Computed values

Calculations on the reaction Ru(tmm)* → Ru* + tmm* on Ru(0001) (tmm: trimethylenemethane) with optB88-vdW//rev-vdW-DF2 (remark: the same calculation in rev-vdW-DF2 missed its lab check) yield an intrinsic activation energy of the surface step, from the adsorbed reactant of 0.33 eV.